Simulation summary

| compound | space group | case | theory | mean transverse strain [%] |
|---|---|---|---|---|
| zirconium chloride (ZrCl3) | P63/mcm | +1.5% uniaxial strain parallel to [1-100] | PBE+D3(BJ) | -0.196 |
| Ge2As2Te5 | P-3m1 | +1% uniaxial strain parallel to [11-20] | rev-vdW-DF2 | -0.309 |
| magnesium zinc oxide (MgZnO2) | P-3m1 | +1.2% uniaxial strain parallel to [11-20] | r2SCAN meta-GGA | -0.294 |
| In3GaTe2Se2 | P3m1 | -4.5% uniaxial strain parallel to [1-100] | PBE+D3(BJ) | 1.198 |